[RPBE ΔSCF on r2SCAN+rVV10 geometries] bare Co(0001), surface Co atom (bonded to H and 9 Co, and to B of the adsorbate; 0.1 Å above the adsorbate-free surface's top heavy atom; one of 2 alike) beside the adsorbed product of the step B2H6 → H* + B2H5* (B2H6 dissociates at its B-H bond), coverage 1.19 per nm² (remark: its lab check passed, but had no case like this; its calibration, in a metal, may not carry over; the product may have lower forms; about the mean of a spin-split line): Co 2p3/2 BE (vs. E_F, one-point calibration to experiment) = 778.20 eV